First-principles data

crystal; symmetry; case; theory; remark; isotropic ²⁹Si hyperfine parameter A_iso [MHz]; anisotropic ²⁹Si hyperfine constant b (A∥ = a + 2b) [MHz]
4H-SiC; P63mc; Ge on Si's site next to vanadium (V, which isn't a vacancy) on Si's site, 4H polytype, charge 0, spin 1/2, on the hexagonal site of Si and the quasi-cubic site of Si, about Cs symmetry, nucleus: Si with 4 C at 1.86 to 1.90 Å, 3.15 Å from the atom with the most spin, mean of 2 alike; PBEsol on HSE06 geometries; the isotropic part lacks core polarization; -34.0; -1.73
beta-trisilicon tetranitride; -; aluminum dopant on a silicon site next to a boron dopant on a silicon site (Al_Si–B_Si), charge -1, spin 1/2, about Cs symmetry, nucleus: Si with 4 N at 1.73 to 1.74 Å, 3.39 Å from the atom with the most spin, mean of 2 alike; DD-PBE0 on HSE06 geometries; the isotropic part lacks core polarization; 2.70; -0.49